Computed values

amorphous Si3N4, surface groups: 4.3 NH2/nm² + 4.3 NH/nm², full inhibitor layer of trimethoxy(phenyl)silane (bound by SiPh(OMe)3 + H* → SiC8H11O2* + CH4O), A = 1.16 nm², θ = 1.7 molecules nm⁻²
functional: r2SCAN+rVV10
remark: one patch of a glass that a learned potential made; the slab has a lower form; this layer may not form
mean Si-N bond length to the surface: 1.69 Å
mean charge of a molecule's largest adsorbed fragment from Bader analysis: 0.76 e
change in the cell's dipole moment from the uninhibited surface (positive if its positive end points outward): 0.05 e Å

bare TiN(100) slab, full inhibitor layer of trimethoxy(propyl)silane (bound by Si(nPr)(OMe)3 → SiC5H13O2* + CH3O*), A = 1.78 nm², θ = 1.7 molecules nm⁻²
functional: r2SCAN+rVV10
remark: its electronic state is in doubt
mean Si-N bond length to the surface: 1.69 Å
mean O-Ti bond length to the surface: 2.30 Å
mean charge of a molecule's largest adsorbed fragment from Bader analysis: 0.72 e
change in the cell's dipole moment from the uninhibited surface (positive if its positive end points outward): 0.80 e Å